With transition-state theory on ωB97M-V//r²SCAN+rVV10 with a CCSD(T) cluster correction, we obtain for the reaction O-AlEt2* → O-AlHEt* + CH2=CH2 (β-hydride elimination; following O-H* + AlEt3 → O-AlEt2* + C2H6; the grafted Al is bonded to one O and one OH of the surface) on α-cristobalite SiO2(101) with 4.9 single silanols per nm² (1.63 nm² cell) (remark: not checked against measurements) a log10[k(100 °C)/s⁻¹] of -15.5, a log10[k(200 °C)/s⁻¹] of -9.4, a log10[k(300 °C)/s⁻¹] of -5.4 and a log10[k(400 °C)/s⁻¹] of -2.6.